Calculated properties

* La3Co2In4 (P3), Zn substituting for In (next to 3 In and 6 La), 1 in 12: r²SCAN+SOC substitutional energy 0.3 eV
* 2H-gallium monosulfide, Sb_S, 1/16 substitution: r²SCAN+D3(BJ)-ATM substitutional energy 3.0 eV